formula	symmetry	system	theory	result
Ta5VMo4 (110) surface	#123	6.8 Å film	r²SCAN	electronic density of states near the Fermi level (within about 0.2 eV) 1.062 states/eV per atom
YMnAu4	-	(110)-oriented film, about 8 Å thick, with Pd for the outermost Au	GGA-PBEsol	electronic density of states near the Fermi level (within about 0.2 eV) 0.493 states/eV per atom; spin polarisation of the electronic states near the Fermi level -14.54 %; maximum local spin moment 4.153 Bohr magnetons
AgNiS2 (11-20) surface	#194	5.0 Å film	HSE	electronic density of states near the Fermi level (within about 0.2 eV) 0.215 states/eV per atom
Hf5Fe4Al (110) surface	#123	8.8 Å film	GGA-PBEsol	electronic density of states near the Fermi level (within about 0.2 eV) 0.809 states/eV per atom; spin polarisation of the electronic states near the Fermi level -20.12 %; maximum local spin moment 0.636 Bohr magnetons
HfAgZn	-	(11-20)-oriented film, about 9 Å thick, with In for the outermost Ag	GGA-PBEsol	electronic density of states near the Fermi level (within about 0.2 eV) 0.553 states/eV per atom
LaSn	Cmcm	(001) surface, 8.8 Å film	GGA-PBEsol	electronic density of states near the Fermi level (within about 0.2 eV) 0.926 states/eV per atom
SrCaAu2Zn2	#164	-	HSE12s	electronic density of states near the Fermi level (within about 0.2 eV) 0.469 states/eV per atom
Ta2WCu	P4/mmm	-	HSE	electronic density of states near the Fermi level (within about 0.2 eV) 0.705 states/eV per atom; average Fermi velocity 3.507 10⁵ m/s
Hf4GeC2Bi (11-20) surface	#187	8.3 Å film	AM05	electronic density of states near the Fermi level (within about 0.2 eV) 0.470 states/eV per atom
Y5GaAl4 (110) surface	#123	10.1 Å film	HSE	electronic density of states near the Fermi level (within about 0.2 eV) 0.430 states/eV per atom
MoAl (001) surface	#227	6.2 Å film	GGA-PBEsol	electronic density of states near the Fermi level (within about 0.2 eV) 0.628 states/eV per atom
MoCr4 (100) surface	#87	12.9 Å film	MS0	electronic density of states near the Fermi level (within about 0.2 eV) 0.738 states/eV per atom
Pd2NiAu (10-10) surface	#166	5.6 Å film	r²SCAN	electronic density of states near the Fermi level (within about 0.2 eV) 0.665 states/eV per atom; spin polarisation of the electronic states near the Fermi level -52.45 %; maximum local spin moment 1.269 Bohr magnetons
TiCoAl4	-	(010)-oriented film, about 10 Å thick (on the ordered crystal's own axes)	MVS	electronic density of states near the Fermi level (within about 0.2 eV) 0.606 states/eV per atom
SrNi2Ge	R-3m	-	r²SCAN	electronic density of states near the Fermi level (within about 0.2 eV) 0.600 states/eV per atom; average Fermi velocity 5.066 10⁵ m/s
MnNi4Ge	#12	-	r²SCAN	electronic density of states near the Fermi level (within about 0.2 eV) 0.654 states/eV per atom; spin polarisation of the electronic states near the Fermi level -26.21 %; maximum local spin moment 3.548 Bohr magnetons
MgLaSc2Pd4 (11-20) surface	#166	6.8 Å film	r²SCAN	electronic density of states near the Fermi level (within about 0.2 eV) 0.621 states/eV per atom
LiMgPdSn-type TiFeCoSn	-	-	SOGGA	electronic density of states near the Fermi level (within about 0.2 eV) 0.574 states/eV per atom; average Fermi velocity 2.357 10⁵ m/s; spin polarisation of the electronic states near the Fermi level 76.48 %; maximum local spin moment 0.804 Bohr magnetons
La4Ag3Sn	#139	-	LDA	electronic density of states near the Fermi level (within about 0.2 eV) 1.167 states/eV per atom
MgYSc	#129	-	WC	electronic density of states near the Fermi level (within about 0.2 eV) 1.217 states/eV per atom
YNiSn (10-10) surface	#189	12.5 Å film	r²SCAN+rVV10	electronic density of states near the Fermi level (within about 0.2 eV) 0.615 states/eV per atom
AgCuSn	#216	-	GGA-PBEsol	electronic density of states near the Fermi level (within about 0.2 eV) 0.353 states/eV per atom; average Fermi velocity 11.73 10⁵ m/s; VRH shear modulus G 23.56 GPa; polycrystalline Young's modulus (Hill) 65.21 GPa; C11 122.5 GPa; C12 78.85 GPa
Fe3As (111) surface	#221	8.3 Å film	HSE	electronic density of states near the Fermi level (within about 0.2 eV) 0.254 states/eV per atom; spin polarisation of the electronic states near the Fermi level -21.94 %; maximum local spin moment 3.071 Bohr magnetons
δ′-Ti2N (101) surface	-	14.9 Å film	GGA-PBEsol	electronic density of states near the Fermi level (within about 0.2 eV) 0.702 states/eV per atom